formula & space group & functional & result \\
\hline
orthorhombic GaFe2ScC & Cmcm & r²SCAN & Sc 3d partial density of states at the Fermi level per eV per Sc atom 0.38; Fe 3d partial density of states at the Fermi level per eV per Fe atom 0.71; Ga 4s partial density of states at the Fermi level per eV per Ga atom 0.025; Ga 4p partial density of states at the Fermi level per eV per Ga atom 0.27; C 2p partial density of states at the Fermi level per eV per C atom 0.17 \\
monoclinic CoCuS4 & P21/c & r²SCAN & mean atomic volume 15.0 A^3/atom \\